Calculated properties

According to r²SCAN, the O_i–P_Ru defect pair in ruthenium (P6_3/mmc, hexagonal) (96-site supercell, pair distance 3.31 Å, no shared host neighbors, O coordinated to 4 Ru) has a displacement of P off the lattice site of 0.31 Å.